First-principles data

## Ga solute at the Σ13 (431)/[-111] symmetrical tilt grain boundary of bcc Mo, substituting for Mo 1.7 Å from the boundary plane, one solute atom per 1.01 nm²
r²SCAN results
remark: this method missed its lab check
segregation energy from substitutional solution in bulk molybdenum (negative when the solute is bound): -0.19 eV

## Mg at the coincidence-site interface joining Mo(110) to TiN(001), one solute atom per 0.84 nm², matched at 12:10 surface cells, rotated by 26.2°, TiN strained by -1.9% and -4.1%
RPBE results
remark: not checked against measurements; an idealized interface, with no sites tried inside the TiN
ΔE_seg for the most stable segregation site, bulk Mo substitutional reference (negative = attractive): -0.69 eV